Simulation summary

crystal & symmetry & system & functional & result \\
\hline
rhombohedral Ta$_{2}$Mn$_{3}$Ir & R$\bar{3}$m & 193Ir Mössbauer spectrum & r²SCAN & quadrupole splitting (Ir) -1.08 mm/s; field gradient Vzz (Ir) -7.01 ×10²¹ V/m²; field gradient's asymmetry (Ir) 0.11 \\
tetragonal Ti$_{2}$Ni$_{2}$RhIrAl$_{2}$ & P$\bar{4}$m2 & 193Ir Mössbauer spectrum & r²SCAN & quadrupole splitting (Ir) 0.11 mm/s; field gradient Vzz (Ir) 0.66 ×10²¹ V/m²; field gradient's asymmetry (Ir) 0.79 \\
triclinic La$_{8}$IrAu$_{2}$C & P$\bar{1}$ & 193Ir Mössbauer spectrum & r²SCAN & quadrupole splitting (Ir) -7.27 mm/s; field gradient Vzz (Ir) -45.9 ×10²¹ V/m²; field gradient's asymmetry (Ir) 0.41 \\
Sr2MgIr & R3m & 193Ir Mössbauer spectrum & r2SCAN+rVV10 & quadrupole splitting (Ir) 1.02 mm/s; field gradient Vzz (Ir) 6.61 ×10²¹ V/m²; field gradient's asymmetry (Ir) 0.00 \\
tetragonal MnAuAl$_{2}$ & P4/mmm & 197Au Mössbauer spectrum & r²SCAN & quadrupole splitting (Au) 0.38 mm/s; field gradient Vzz (Au) 3.59 ×10²¹ V/m²; field gradient's asymmetry (Au) 0.00 \\
TbIr2Si2 & I4/mmm & 193Ir Mössbauer spectrum & r²SCAN & quadrupole splitting (Ir) -0.42 mm/s; field gradient Vzz (Ir) -2.73 ×10²¹ V/m²; field gradient's asymmetry (Ir) 0.00 \\
orthorhombic Zr$_{3}$RhIr$_{2}$ & Immm & 193Ir Mössbauer spectrum & r²SCAN & quadrupole splitting (Ir) 3.41 mm/s; field gradient Vzz (Ir) 22.1 ×10²¹ V/m²; field gradient's asymmetry (Ir) 0.04 \\
tetragonal Ca$_{2}$Ni$_{3}$IrGe$_{4}$ & P$\bar{4}$m2 & 193Ir Mössbauer spectrum & r²SCAN & quadrupole splitting (Ir) -0.09 mm/s; field gradient Vzz (Ir) -0.58 ×10²¹ V/m²; field gradient's asymmetry (Ir) 0.00 \\
hexagonal TbAuSn & P6$_{3}$mc & 197Au Mössbauer spectrum & r²SCAN & quadrupole splitting (Au) 0.40 mm/s; field gradient Vzz (Au) 3.77 ×10²¹ V/m²; field gradient's asymmetry (Au) 0.00 \\
Ni2AuAl & P4/mmm & 197Au Mössbauer spectrum & r²SCAN & quadrupole splitting (Au) -1.51 mm/s; field gradient Vzz (Au) -14.2 ×10²¹ V/m²; field gradient's asymmetry (Au) 0.00 \\
La2Au2Si3 & Cmcm & 197Au Mössbauer spectrum & r²SCAN & quadrupole splitting (Au) 1.24 mm/s; field gradient Vzz (Au) 10.2 ×10²¹ V/m²; field gradient's asymmetry (Au) 1 \\
orthorhombic La$_{2}$Ir$_{2}$Al & Immm & 193Ir Mössbauer spectrum & r²SCAN & quadrupole splitting (Ir) 5.56 mm/s; field gradient Vzz (Ir) 32.4 ×10²¹ V/m²; field gradient's asymmetry (Ir) 0.85 \\
SrPtAuGa2 & P4/nmm & 197Au Mössbauer spectrum & r²SCAN & quadrupole splitting (Au) 1.19 mm/s; field gradient Vzz (Au) 11.2 ×10²¹ V/m²; field gradient's asymmetry (Au) 0.00 \\
BaIr6In12 & R-3m & 193Ir Mössbauer spectrum & r²SCAN & quadrupole splitting (Ir) 0.71 mm/s; field gradient Vzz (Ir) 4.24 ×10²¹ V/m²; field gradient's asymmetry (Ir) 0.72 \\
monoclinic Y$_{3}$IrGe$_{3}$ & C2/m & 193Ir Mössbauer spectrum & r²SCAN & quadrupole splitting (Ir) 3.47 mm/s; field gradient Vzz (Ir) 22.0 ×10²¹ V/m²; field gradient's asymmetry (Ir) 0.36 \\
orthorhombic IrAgGa$_{4}$ & Cmmm & 193Ir Mössbauer spectrum & r²SCAN & quadrupole splitting (Ir) 1.83 mm/s; field gradient Vzz (Ir) 11.0 ×10²¹ V/m²; field gradient's asymmetry (Ir) 0.72 \\
orthorhombic Y$_{3}$CuAu$_{2}$Cd$_{2}$In & Amm2 & 197Au Mössbauer spectrum & r²SCAN & quadrupole splitting (Au) 2.22 mm/s; field gradient Vzz (Au) 20.9 ×10²¹ V/m²; field gradient's asymmetry (Au) 0.15 \\
orthorhombic V$_{3}$NiIr$_{2}$Ga$_{2}$Al & Amm2 & 193Ir Mössbauer spectrum & r²SCAN & quadrupole splitting (Ir) -0.32 mm/s; field gradient Vzz (Ir) -1.92 ×10²¹ V/m²; field gradient's asymmetry (Ir) 0.63 \\
monoclinic Sr$_{2}$Ir$_{2}$Ga & C2/c & 193Ir Mössbauer spectrum & r²SCAN & quadrupole splitting (Ir) -3.95 mm/s; field gradient Vzz (Ir) -25.0 ×10²¹ V/m²; field gradient's asymmetry (Ir) 0.39 \\
NdAuSn & P63mc & 197Au Mössbauer spectrum & r²SCAN & quadrupole splitting (Au) 0.89 mm/s; field gradient Vzz (Au) 8.42 ×10²¹ V/m²; field gradient's asymmetry (Au) 0.00 \\
Ag8Au2Zn3 & P-1 & 197Au Mössbauer spectrum & r²SCAN & quadrupole splitting (Au) 0.93 mm/s; field gradient Vzz (Au) 8.18 ×10²¹ V/m²; field gradient's asymmetry (Au) 0.67 \\
monoclinic TlAuBr$_{2}$ & C2/m & 197Au Mössbauer spectrum & r2SCAN+rVV10 & quadrupole splitting (Au) -3.75 mm/s; field gradient Vzz (Au) -34.5 ×10²¹ V/m²; field gradient's asymmetry (Au) 0.38 \\
orthorhombic Ag$_{2}$AuPS$_{4}$ & Fmm2 & 197Au Mössbauer spectrum & r²SCAN & quadrupole splitting (Au) -4.44 mm/s; field gradient Vzz (Au) -39.4 ×10²¹ V/m²; field gradient's asymmetry (Au) 0.62 \\
orthorhombic CaPtAu & Imma & 197Au Mössbauer spectrum & r²SCAN & quadrupole splitting (Au) -3.40 mm/s; field gradient Vzz (Au) -31.7 ×10²¹ V/m²; field gradient's asymmetry (Au) 0.25 \\